First-principles data

Within ωB97M-V//ωB97X-D3(BJ), the gas-phase dissociation SnCl4(thf) → SnCl3(thf) + Cl (thf: tetrahydrofuran) (remark: not checked against measurements) is found to have a bond dissociation energy at 0 K of 3.47 eV.

the gas-phase dissociation ZrF4(NHMe2) → ZrF3(NHMe2) + F was studied in ωB97M-V//ωB97X-D3(BJ) (remark: not checked against measurements), where its bond dissociation energy at 0 K equals 6.78 eV.

the reaction SiCl2BrI(g) → SiCl2Br(g) + I(g) was studied in ωB97M-V//ωB97X-D3(BJ) (remark: not checked against measurements), where its bond dissociation energy at 0 K equals 3.03 eV.

Within r2SCAN-D4//ωB97X-D3(BJ), the gas-phase dissociation AsHI → AsH + I (remark: not checked against measurements) is found to have a bond dissociation energy at 0 K of 2.15 eV.